Bi-doped Si3Ge (P-4m2, 1.5×10²¹ cm⁻³, 4.17% of Si sites substituted), ordered alloy, periodic array of neutral dopants, site beside 2 Si and 2 Ge, at the undoped r2SCAN lattice, site symmetry mm2, no spin-orbit coupling / TASK on r2SCAN geometries (remark: the same calculation in HSE06 missed its lab check; another form is close in energy, and other methods may prefer it) / calculated ΔEg on doping (host-like band edges) -0.038 eV
SnO2 (P42/mnm) with W on 6.25% of the Sn sites (1.7×10²¹ cm⁻³), periodic array of neutral dopants, at the undoped r2SCAN lattice, no spin-orbit coupling / r2SCAN (remark: the same calculation in HSE06 missed its lab check; dopant states pin the Fermi level, so the carrier count is an estimate) / calculated ΔEg on doping (host-like band edges) 0.207 eV
Sb-substituted Si3Ge (P-4m2, 2.08% of Si atoms replaced, dopant density 7.5×10²⁰ cm⁻³), ordered alloy, periodic array of neutral dopants, site beside 2 Si and 2 Ge, at the undoped r2SCAN lattice, site symmetry mm2, no spin-orbit coupling / LAK on r2SCAN geometries (remark: the same calculation in HSE06 missed its lab check; another form is close in energy, and other methods may prefer it) / calculated ΔEg on doping (host-like band edges) -0.015 eV
Tl-doped InGaZnO4 (R3m, 6.25% of In sites, 7.7×10²⁰ cm⁻³), crystal with Ga and Zn in separate layers, periodic array of neutral dopants, at the undoped r2SCAN lattice, no spin-orbit coupling / LAK on r2SCAN geometries (remark: the same calculation in HSE06 missed its lab check) / calculated ΔEg on doping (host-like band edges) -0.083 eV
InP (F-43m) with Sn on 3.7% of the In sites (7.3×10²⁰ cm⁻³), periodic array of neutral dopants, at the undoped r2SCAN+rVV10 lattice, no spin-orbit coupling / r2SCAN (remark: the same calculation in HSE06 missed its lab check) / calculated ΔEg on doping (host-like band edges) -0.121 eV
β-Ga2O3:Cl (C2/m, [Cl] = 6.3×10²⁰ cm⁻³, on 1.11% of O sites), periodic array of neutral dopants, site beside 3 Ga (1 of them tetrahedral), at the undoped r2SCAN lattice, no spin-orbit coupling / TASK on r2SCAN geometries (remark: the same calculation in HSE06 missed its lab check) / calculated ΔEg on doping (host-like band edges) -0.022 eV
SiGe (F-43m) with In on 3.7% of the Ge sites (8.7×10²⁰ cm⁻³), ordered alloy, periodic array of neutral dopants, at the undoped r2SCAN lattice, no spin-orbit coupling / HSE06 on r2SCAN geometries (remark: this method missed its lab check) / calculated ΔEg on doping (host-like band edges) -0.201 eV
SiGe:Al (F-43m, [Al] = 1.5×10²¹ cm⁻³, 6.25% of the Si sublattice), ordered alloy phase, periodic dopants in the neutral charge state, undoped r2SCAN lattice vectors, spin-orbit effects omitted / HSE06 on r2SCAN geometries (remark: this method missed its lab check) / calculated ΔEg on doping (host-like band edges) -0.098 eV
germanium-doped InAs (F-43m) with a dopant concentration of 5.6×10²⁰ atoms/cm³ (3.12% of the indium replaced), non-SOC calculation, ordered array of charge-neutral dopants, undoped r2SCAN+rVV10 cell parameters / LAK on r2SCAN geometries (remark: the same calculation in HSE06 missed its lab check) / calculated ΔEg on doping (host-like band edges) -0.156 eV
heavily Ge-doped 4H-SiC (P6_3mc) with 2.08% substitution on the C sublattice (1.0×10²¹ cm⁻³), periodically repeated neutral dopants, k site coordinated by 4 Si, r2SCAN lattice constants of the pristine host, site symmetry 3m, no SOC / LAK on r2SCAN geometries (remark: the same calculation in HSE06 missed its lab check; another form is close in energy, and other methods may prefer it; other states lie between the host-like edges) / calculated ΔEg on doping (host-like band edges) -0.354 eV
3C-SiC (F-43m) with As on 3.7% of the C sites (1.8×10²¹ cm⁻³), periodic array of neutral dopants, at the undoped r2SCAN lattice, no spin-orbit coupling / TASK on r2SCAN geometries (remark: the same calculation in HSE06 missed its lab check) / calculated ΔEg on doping (host-like band edges) -0.313 eV
β-Ga2O3:Ta (C2/m) with [Ta] = 1.6×10²¹ cm⁻³ (4.17% of the Ga sites), neutral dopants periodically arranged on sites with 6-fold oxygen coordination, undoped lattice constants from r2SCAN, SOC omitted / HSE06 on r2SCAN geometries (remark: this method missed its lab check) / calculated ΔEg on doping (host-like band edges) -0.024 eV
Ge-substituted GaN (P63mc, Ga-site dopant fraction 2.08%, dopant density 9.2×10²⁰ cm⁻³), periodically repeated neutral dopants, lattice constants fixed at the undoped r2SCAN values, no SOC / HSE06 on r2SCAN geometries (remark: this method missed its lab check) / calculated ΔEg on doping (host-like band edges) -0.127 eV
Zn-site-doped InGaZnO4 (R3m, Sn/(Sn + Zn) = 6.25 at.%, N_Sn = 7.7×10²⁰ cm⁻³), crystal with separate Ga and Zn layers, neutral dopants in a periodic supercell, undoped r2SCAN lattice parameters, without SOC / TASK on r2SCAN geometries (remark: not checked against measurements; its carriers just fill a band of the ordered array, and might be free in a random alloy) / calculated ΔEg on doping (host-like band edges) -0.174 eV
GaAs:Te (F-43m, [Te] = 1.4×10²¹ cm⁻³, 6.25% of the As sublattice), periodically repeated neutral dopants, lattice constants fixed at the undoped r2SCAN values, no SOC / TASK on r2SCAN geometries (remark: the same calculation in HSE06 missed its lab check) / calculated ΔEg on doping (host-like band edges) 0.052 eV
4H-SiC (P63mc) with P on 2.78% of the C sites (1.3×10²¹ cm⁻³), periodic array of neutral dopants, site beside 4 Si (hexagonal), at the undoped r2SCAN lattice, site symmetry 3m, no spin-orbit coupling / HSE06 on r2SCAN geometries (remark: this method missed its lab check; another form is close in energy, and other methods may prefer it) / calculated ΔEg on doping (host-like band edges) -0.178 eV
β-Ga2O3:Mo (C2/m) with [Mo] = 3.2×10²¹ cm⁻³ (8.33% of the Ga sites), neutral dopants periodically arranged on sites with 6-fold oxygen coordination, undoped lattice constants from r2SCAN, SOC omitted / HSE06 on r2SCAN geometries (remark: not checked against measurements; other states lie between the host-like edges) / calculated ΔEg on doping (host-like band edges) 0.319 eV / calculated gap between occupied and unoccupied bands of the doped supercell at the sampled k-points 1.619 eV
2H-WS2 (P63/mmc) containing 2.3×10²¹ cm⁻³ substitutional P_S defects (6.25% of S sites), layered crystal in bulk form, neutral dopant superlattice, r2SCAN+rVV10 cell parameters of the undoped host, SOC excluded / HSE06 on r2SCAN+rVV10 geometries (remark: this method missed its lab check) / calculated ΔEg on doping (host-like band edges) -0.304 eV
SnO2 (P42/mnm) with Ti on 2.08% of the Sn sites (5.7×10²⁰ cm⁻³), periodic array of neutral dopants, at the undoped r2SCAN lattice, no spin-orbit coupling / LAK on r2SCAN geometries (remark: the same calculation in HSE06 missed its lab check) / calculated ΔEg on doping (host-like band edges) 0.047 eV
c-Ge (Fd-3m) at a substitutional Te doping level of 8.1×10²⁰ cm⁻³ (atomic fraction 1.85%), neutral dopants arranged periodically, fixed undoped r2SCAN cell, without spin-orbit interaction, Ec evaluated at L / r2SCAN (remark: the same calculation in HSE06 missed its lab check; the band edge that is followed isn't the host's outermost in this method) / calculated ΔEg on doping (host-like band edges) -0.052 eV
2H-MoSe2 (P63/mmc) with Cl on 2.08% of the Se sites (6.7×10²⁰ cm⁻³), bulk layered crystal, periodic array of neutral dopants, at the undoped r2SCAN+rVV10 lattice, no spin-orbit coupling / LAK on r2SCAN+rVV10 geometries (remark: the same calculation in HSE06 missed its lab check) / calculated ΔEg on doping (host-like band edges) -0.027 eV
2H-WSe2 (space group P63/mmc) with Ta replacing 4.17% of the W atoms (6.7×10²⁰ cm⁻³), layered crystal in bulk form, neutral dopant superlattice, r2SCAN+rVV10 cell parameters of the undoped host, SOC excluded / r2SCAN on r2SCAN+rVV10 geometries (remark: the same calculation in HSE06 missed its lab check) / calculated ΔEg on doping (host-like band edges) -0.034 eV
β-Ga2O3:I (C2/m) with [I] = 1.6×10²¹ cm⁻³ (2.78% of the O sites), periodic array of neutral dopants, site beside 3 Ga (1 of them tetrahedral), at the undoped r2SCAN lattice, no spin-orbit coupling / HSE06 on r2SCAN geometries (remark: this method missed its lab check; forms that distort the whole host were lower) / calculated ΔEg on doping (host-like band edges) -0.004 eV
heavily germanium-doped GaN (P63mc, 2.78% of the gallium replaced, 1.2×10²¹ dopant atoms/cm³), periodically repeated neutral dopants, lattice constants fixed at the undoped r2SCAN values, no SOC / TASK on r2SCAN geometries (remark: the same calculation in HSE06 missed its lab check) / calculated ΔEg on doping (host-like band edges) -0.093 eV
c-Si (Fd-3m) at a substitutional Ga doping level of 3.9×10²⁰ cm⁻³ (atomic fraction 0.781%), periodically repeated neutral dopants, lattice constants fixed at the undoped r2SCAN values, no SOC / TASK on r2SCAN geometries (remark: the same calculation in HSE06 missed its lab check) / calculated ΔEg on doping (host-like band edges) -0.058 eV
bismuth-doped SiGe (F-43m) with a dopant concentration of 8.7×10²⁰ atoms/cm³ (3.7% of the germanium replaced), ordered alloy phase, periodic dopants in the neutral charge state, undoped r2SCAN lattice vectors, spin-orbit effects omitted / TASK on r2SCAN geometries (remark: the same calculation in HSE06 missed its lab check) / calculated ΔEg on doping (host-like band edges) -0.093 eV
Ga-doped Si3Ge (P-4m2, 1.5×10²¹ cm⁻³, 4.17% of Si sites substituted), ordered alloy, periodic array of neutral dopants, site beside 2 Si and 2 Ge, at the undoped r2SCAN lattice, site symmetry mm2, no spin-orbit coupling / TASK on r2SCAN geometries (remark: the same calculation in HSE06 missed its lab check; another form is close in energy, and other methods may prefer it) / calculated ΔEg on doping (host-like band edges) -0.096 eV
heavily As-doped 4H-SiC (P6_3mc) with 2.78% substitution on the Si sublattice (1.3×10²¹ cm⁻³), periodically repeated neutral dopants, k site coordinated by 4 C, r2SCAN lattice constants of the pristine host, site symmetry 3m, no SOC / r2SCAN (remark: the same calculation in HSE06 missed its lab check; another form is close in energy, and other methods may prefer it) / calculated ΔEg on doping (host-like band edges) -0.032 eV
GaN (P63mc) with Si on 1.39% of the Ga sites (6.1×10²⁰ cm⁻³), periodic array of neutral dopants, at the undoped r2SCAN lattice, no spin-orbit coupling / TASK on r2SCAN geometries (remark: the same calculation in HSE06 missed its lab check) / calculated ΔEg on doping (host-like band edges) -0.011 eV
rhombohedral InGaZnO4 (R3m) with W substituting for 11.1% of the In (1.4×10²¹ dopants per cm³), Ga and Zn ordered into separate layers, periodic C1h impurity centers in the neutral charge state, lattice vectors from r2SCAN before doping, SOC off / r2SCAN (remark: the same calculation in HSE06 missed its lab check; its carriers are neither clearly free nor bound) / calculated ΔEg on doping (host-like band edges) 0.032 eV
3C-SiC (F-43m) with P on 3.12% of the Si sites (1.5×10²¹ cm⁻³), periodic array of neutral dopants, at the undoped r2SCAN lattice, no spin-orbit coupling / r2SCAN (remark: the same calculation in HSE06 missed its lab check) / calculated ΔEg on doping (host-like band edges) -0.008 eV
rhombohedral InGaZnO4 (R3m) with Lu substituting for 11.1% of the In (1.4×10²¹ dopants per cm³), crystal with separate Ga and Zn layers, neutral dopants in a periodic supercell, undoped r2SCAN lattice parameters, without SOC / TASK on r2SCAN geometries (remark: the same calculation in HSE06 missed its lab check) / calculated ΔEg on doping (host-like band edges) 0.131 eV